Calculated properties

compound; space group; method; heat of formation [eV atom⁻¹]
monoclinic Rb3NaV2Br9; C2/m, monoclinic; r²SCAN+U+rVV10; -1.54